DFT results

Q: What does RPBE at r²SCAN's lattice give for the B$_\text{i}$ defect in alpha-quartz silicon(IV) oxide (charge +3, C2 symmetry)?
A: The average distance between the defect B atom and 4 neighboring O atoms is 1.526 Å.

Task: estimate the r2SCAN result for the P6₃mc phase of GaN with 2.08% of its nitrogen atoms replaced by oxygen (9.2×10²⁰ cm⁻³) (periodic array of neutral dopants, at the undoped r2SCAN lattice, no spin-orbit coupling) (remark: not checked against measurements).
Answer: electron–dopant scattering potential (rms matrix element × cell volume) for states 0.61 Å⁻¹ apart and 1.21 eV from the band edge 110 eV Å³